Simulation summary

Ru(cymene)(tmm) adsorbed on Ru(0001), cymene: p-cymene, tmm: trimethylenemethane
functional: rev-vdW-DF2
ΔZPE of adsorption: -0.13 eV
q_ads (Bader): -0.06 e
ΔΦ_ads at an area of 1.59 nm² per adsorbate: -1.17 eV
upper end of the adsorbate's harmonic vibrational spectrum: 3120 cm⁻¹

Ti(N(CH₃)₂)4* on Al-terminated Al₃Ti(110)
functional: rev-vdW-DF2
ΔZPE of adsorption: 0.14 eV
q_ads (Bader): -0.86 e
ΔΦ_ads at an area of 1.87 nm² per adsorbate: -0.72 eV
upper end of the adsorbate's harmonic vibrational spectrum: 3020 cm⁻¹